compound  symmetry  case  method  remark  result
ScHfNi  -  (001) film, about 8 Å thick (on the ordered crystal's own axes), with Lu for the outermost Sc  DFT (PBEsol)  -  workfunction 3.04 eV
niobium carbide Nb$_2$C  P$\bar{3}$m1, #164  (11$\bar{2}$0) face, 4.7 Å thick layer  optB88-vdW  doubtful: it includes the strain energy of another functional's geometry  specific surface energy 3.17 J/m²